Computed values

SrGe [Pnma, #62] was studied in r2SCAN meta-GGA, where its wavelength (dip in reflectance) equals 460 nm and its reflectance (dip in reflectance) equals 40 %. Within r2SCAN + spin-orbit coupling, LuGa(BO$_{3}$)$_{2}$ [R-3, #148] is found to have a valence spin splitting of 0.00 meV, a valence spin splitting coefficient α of 0.00 eV Å, a conduction spin splitting of 0.00 meV and a conduction spin splitting coefficient α of 0.00 eV Å.